Simulation summary

ordered AlAs0.25Sb0.75 [Pmm2] by optB88-vdW => formation energy -0.31 eV per atom
TaZrSi [P-62m] by r2SCAN+D3(BJ)-ATM+SOC => formation energy -0.72 eV per atom
KAlO2 [Pna21] by optPBE-vdW => formation energy -2.82 eV per atom; vs experiment: KAlO2 (Pbca): formation enthalpy = -1141 kJ/mol (298 K)
HgCd3MgO5 [P1] by HSE06 => formation energy -1.17 eV per atom
AlIn3PAsSb2 [Cm] by PBEsol => formation energy -0.12 eV per atom
Ti6BSi2 [P-62m] by MACE-MPA-0 (machine-learned potential) => formation energy -0.66 eV per atom
Al6Ir2CoTi3 [Cmmm] by SevenNet-l3i5 (machine-learned potential) (remark: doubtful: it relaxed to a cell whose proportions differ from the given one's by over 8%) => formation energy -0.58 eV per atom
CoCuSn4 [P4/mmm] by HSE06 => formation energy 0.10 eV per atom
MoRuTi2C4 [P2/m] by PET-MAD-S 1.6 (machine-learned potential) => formation energy -0.36 eV per atom
Tl2YLaTe3S [Pm] by r2SCAN => formation energy -1.40 eV per atom
ThCs2Br3Cl2I [Fmm2] by PBEsol => formation energy -1.99 eV per atom
Ni2NbHf3 [Fmm2] by r2SCAN+rVV10 => formation energy -0.29 eV per atom
CuScOSe [P4/nmm] by SCAN+rVV10 => formation energy -2.06 eV per atom
PdPt3Ag2Ga2 [I4mm] by r2SCAN => formation energy -0.44 eV per atom
cubic Laves phase Ir2Lu by MS2 (remark: doubtful: it includes the strain energy of another functional's geometry) => formation energy -0.76 eV per atom
Zn4MgSe3Te2 [Cm] by PBEsol+D3 (remark: doubtful: it includes the strain energy of another functional's geometry) => formation energy -0.53 eV per atom
Y2Co3RuP4 [C222] by HSE06 => formation energy -1.05 eV per atom
Pd4TaW [P4/mmm] by PET-OMAD-S (machine-learned potential) => formation energy -0.22 eV per atom
ZrTaWMo [Pm] by r2SCAN+rVV10 => formation energy 0.07 eV per atom
ordered SnS0.5Se0.5 [C2/m] by r2SCAN => formation energy -0.40 eV per atom
ScCd3AlO6 [R3m] by LDA => formation energy -2.27 eV per atom
Au2MgSrSi2 [P-3m1] by LDA => formation energy -0.56 eV per atom
Hg3ZnSe2Te2 [R3m] by r2SCAN+D4 => formation energy -0.28 eV per atom
Mo2VN3 [R32] by PET-OMAD-S (machine-learned potential) => formation energy -0.86 eV per atom